Q: What does PET-OMAD-S (machine-learned potential) give for ordered HgAl1.5Ga0.5Te4 (space group #5)?
A: The volume is 31.5 Å³ per atom.